Simulation summary

At the DFT (r2SCAN) level, orthorhombic KW₂O₆ (space group Cmmm, orthorhombic) shows a magnetic moment of 0.00 Bohr magnetons per atom.